Computed values

PBE predicts that 4H-Cu [P63/mmc] (+1.5% uniaxial strain along [11-20]) (remark: doubtful: it includes the strain energy of another functional's geometry) has an E(ε) − E(0) of -3.926 meV per atom.
PBEsol gives InZr2C MAX phase ((0001) in-plane biaxial strain of +2%) an E(ε) − E(0) of 12.64 meV per atom and an average in-plane stress (tensile positive) of 5.575 GPa.
PBE gives GaSrGeH [P3m1, no. 156] ((10-10)-plane biaxial strain: +2%, cell clamped out of plane) an E(ε) − E(0) of 4.359 meV per atom and an average in-plane stress (tensile positive) of 2.018 GPa.
PET-OMat-S (machine-learned potential) predicts that Sn3GeSi [R3m, no. 160] ((0001) in-plane biaxial strain of -2%) has an E(ε) − E(0) of 8.057 meV per atom and an average in-plane stress (tensile positive) of -2.157 GPa.
PBEsol predicts that AgCu2Sn intermetallic [Pmn2_1, no. 31] ((001) in-plane biaxial strain of -1%) (remark: doubtful) has an E(ε) − E(0) of 1.647 meV per atom.
PBE predicts that Pd3Ag3Sn2 intermetallic [Pmm2, no. 25] ((001) in-plane biaxial strain of +2%) (remark: doubtful) has an E(ε) − E(0) of 4.789 meV per atom.
PET-MAD-S 1.6 (machine-learned potential) predicts that wurtzite zinc monoxide (-2% [11-20] uniaxial strain) has an E(ε) − E(0) of 1.868 meV per atom and a uniaxial tensile stress (negative in compression) of -2.450 GPa.
PBE+D3(BJ) predicts that the hafnium titanium selenide Hf2TiSe6 [P-3m1, no. 164] ((11-20) in-plane biaxial strain of +2.4%) has an E(ε) − E(0) of 6.260 meV per atom and an average in-plane stress (tensile positive) of 1.834 GPa.